Experiment gives Li2SO4 (P21/c) a formation enthalpy of -1436 kJ/mol (monoclinic). At the LDA level, β-Li2SO4 in P21/c (remark: doubtful: it includes the strain energy of another functional's geometry) shows a heat of formation of -2.20 eV atom⁻¹.
According to r2SCAN, Ta₅MoC₆ (100) in C2/m (14.1 Å slab) has a D(E) averaged from about 0.2 eV below to about 0.2 eV above EF of 0.306 states/eV per atom.
At the LDA level, a neutral vacancy on the Te sublattice in Ge₄SSe₂Te in Pm (vs. pure elements, 32 atoms/cell) (remark: doubtful: it includes the strain energy of another functional's geometry) shows a defect formation enthalpy ΔHf of 1.86 eV.
At the PBEsol level, Cd incorporated on the Zn sublattice in MgZnSnGeO₆ in R3 (1 of 4 replaced) shows a substitutional energy of 0.85 eV.
According to LDA, YSc₂InN₄ in I4/mmm (remark: doubtful: it includes the strain energy of another functional's geometry) has a heat of formation of -1.65 eV atom⁻¹.
According to r2SCAN, Sc incorporated on the Zr sublattice in ordered Hf₀.₇₅Zr₀.₂₅C in Pmmm (1 of 4 replaced) has a substitutional energy of 0.88 eV.
At the PBEsol level, the (100) surface of Sc2In2AlN5 in C2/m (18.3 Å film) shows a surface formation energy of 2.65 J m⁻².
According to PBE, a neutral Si vacancy in alpha-cristobalite SiO2 in P41212 (24-atom cell) has an average outward relaxation of the first-neighbor shell around the defect of -0.181 Å and a largest displacement of a host atom of 0.506 Å.